Calculated properties

Within PBEsol+SOC, Bi2 Co1 O6 in P-31m (uniaxial strain ∥ [0001]: +1.6%) is found to have an electronic density of states near the Fermi level (within about 0.2 eV) of 0.373 states/eV per atom, a highest spin magnetic moment among all atomic sites of 2.616 Bohr magnetons and a maximum absolute m_orb over all atomic sites of 0.165 Bohr magnetons.
Ag2 S2 Se2 Si1 Zn1 in Pc was studied in LDA (remark: doubtful: it includes the strain energy of another functional's geometry), where its enthalpy of mixing ΔH_mix from the Pmn21 end members Ag2ZnSiS4 and Ag2ZnSiSe4 equals 1.936 meV/atom.
Within AM05, H4 Rb2 Zn1 in I4/mmm is found to have a shear modulus (VRH average) of 13.61 GPa, an E_Hill of 32.35 GPa, a stiffness matrix element C11 of 35.37 GPa, a stiffness matrix element C12 of 11.37 GPa and a stiffness matrix element C13 of 9.66 GPa.
Within MACE-MPA-0 (machine-learned potential), O6 Pd2 Ti1 in P-31m is found to have an E_form of -1.30 eV atom⁻¹.
Hf2 S2 Se4 Sn1 in P3m1 was studied in MS1, where its orientationally averaged effective hole mass (harmonic average) equals 0.286 m₀.
Ga2AlN2P in Imm2 was studied in PBEsol, where its lowest zone-centre optic mode frequency (negative when imaginary) equals 148.9 cm^-1.
diindium trisulfide (In2S3) in C2/m was studied in HSE06, where its calculated minimum direct band gap equals 1.867 eV. Measurements on In2S3 (β, I41/amd) find a smallest direct gap of 2.0 eV (300 K, optical).
Within SevenNet-0 (machine-learned potential), Ni4Cu3 in R3 is found to have a bulk elastic modulus of 186 GPa.
Ge2 Si1 in P-3m1 (biaxially strained by +1.5% in the (0001) plane, cell otherwise fixed) was studied in r2SCANh, where its calculated minimum direct band gap equals 0.965 eV.
Within r2SCAN, Ag2 Ca1 Se2 in P-3m1 is found to have an orientationally averaged effective hole mass (harmonic average) of 0.630 m₀.
Ba2 Mg1 O6 Sb1 in Fm-3m was studied in HSE06, where its electronic density of states near the Fermi level (within about 0.2 eV) equals 0.638 states/eV per atom.
B4 V1 Zr2 in Immm (ε_biax = -2.4% in the (001) plane) was studied in PBEsol+DMFT, where its max. long-lived d moment (PM state) equals 0.142 Bohr magnetons, its max. d-shell μ_inst equals 1.776 Bohr magnetons and its quasiparticle mass enhancement factor m*/mb equals 1.056.
LaTaAsO in P4/nmm was studied in MACE-MPA-0 (machine-learned potential) (remark: without LO-TO splitting), where its highest optical phonon frequency at Γ equals 453 cm^-1.
Within r2SCAN, CaBi2TiO6 in R3 (at 6 GPa) is found to have a lowest zone-centre optic mode frequency (negative when imaginary) of 90.32 cm^-1, an ε∞ (isotropic average) of 5.899, a static refractive index n(0) averaged over directions of 2.429 and a refractive index difference ne − no of -0.134.
Al3 Au4 Ca1 in P4/mmm was studied in HISS+SOC, where its V/N equals 17.6 Å³/atom.
Hg2 Mn1 S2 Se2 Zn1 in P1 (biaxially strained by +3% in the (001) plane, cell otherwise fixed) was studied in HSE06, where its calculated bandgap energy equals 1.19 eV.